Computed values

Within r²SCAN, the (010) surface of MgLa2RhO6 [P21/c] (5.6 Å film) is found to have a net magnetization of 0.1 μ_B/atom.
Within r²SCAN, the (0 1 0) orthorhombic BaHOBr surface [Pnma] (d_slab = 4.3 Å) is found to have a surface formation energy of 0.3 J/m^2.
Within vdW-DF3-opt2, the neutral point defect C_Al in hexagonal TiMoAlC [P6_3mc] (32-site supercell) is found to have a density of states within about 0.4 eV of the Fermi energy of 0.469 states/eV per atom.
Within HSE06, Cl substituting for Se in Cu3AsSe4 [I-42m] (1 in 16) is found to have a density of states within about 0.4 eV of the Fermi energy of 0.234 states/eV per atom.
Within OFR2, monoclinic InAgCu6Ni4Sn4 [C2/m] is found to have a calculated energy band gap of 0.0 eV.
tetragonal Ag12AlSn3 [P4/mmm] was studied in LDA (remark: doubtful), where its density of states within about 0.4 eV of the Fermi energy equals 0.282 states/eV per atom.
Within LDA, the point defect Sb_Al in trigonal AgAlS2 [P3m1] (sublattice concentration 1/9) (remark: doubtful: it includes the strain energy of another functional's geometry) is found to have a substitutional energy of 2.6 eV.
Within PBEsol, the neutral point defect S_Hg (site 2 of 2) in tetragonal Hg2SiS4 [I-4] (35-site supercell) is found to have an average outward displacement of the defect's nearest neighbors of 0.036 Å and a maximum atomic displacement in the host lattice of 0.508 Å.
Within PBEsol, the (0 1 0) orthorhombic RbSnCl3 surface [Amm2] (d_slab = 7.6 Å) (remark: doubtful: the cells may differ in a second way, such as a distortion that only some of them made, so their differences needn't come from the stated change) is found to have a calculated E_g (direct) of 2.813 eV.
rhombohedral SnZnGe2O6 [R3] was studied in HSE06, where its density of states within about 0.4 eV of the Fermi energy equals 0.057 states/eV per atom.
the (1 0 0) monoclinic PtNi6Zn2 surface [C2/m] (d_slab = 15.1 Å) was studied in HSE06 (remark: doubtful: it includes the strain energy of another functional's geometry), where its surface formation energy equals 1.1 J/m^2.
the (1 0 0) tetragonal SrNiGe3 surface [I4mm] (d_slab = 4.3 Å) was studied in r²SCAN, where its work function Φ equals 3.8 eV.
Within r2SCAN+rVV10, a neutral Hf-on-Rh antisite (8-fold site) in Hf3Rh4In [R-3m] (32-atom cell, from the pure elements) (remark: doubtful: it includes the strain energy of another functional's geometry) is found to have an energy of formation of 2.8 eV.
Within PBEsol, rhombohedral Ti2Mo3 [R-3m] is found to have a formation energy from the elements of -0.2 eV atom⁻¹.
CoPdAu2Sn4 [C2/m] was studied in HSE06, where its density of states within about 0.2 eV of the Fermi energy equals 0.347 states/eV per atom.
orthorhombic Co2WSiGe [Cmcm] was studied in HSE06, where its calculated energy band gap equals 0.0 eV.